formula & case & functional & remark & sole stable charge state within the Si₀.₅Ge₀.₅ band gap [e] \\
\hline
a regular Si-Si bond with added NH near the interface of SiO2 on Si0.5Ge0.5(001) strained to Si & 1.6 Å into the Si0.5Ge0.5 from interface 1 & hybrid DFT (HSE06) & one site in one model; shallow levels aren't counted; a lower structure may be missing & 0.00 \\